Computed values

With r2SCAN, we obtain for BaCu2FeS4 (space group I-42m) a theoretical density of 4.441 g/cc, an average nearest-neighbor distance of 2.392 Å, a lattice parameter a of 6.321 Å, a cell length c of 8.393 Å and a ⟨d⟩ from the Fe site to its 4 NNs of 2.258 Å.

Calculations on In5SiS4 (space group I4/m, no. 87) with PBEsol yield a theoretical density of 5.655 g/cc, an average nearest-neighbor distance of 2.720 Å, a lattice parameter a of 8.811 Å, a cell length c of 5.526 Å and a ⟨d⟩ from the In site to its 6 NNs of 2.781 Å.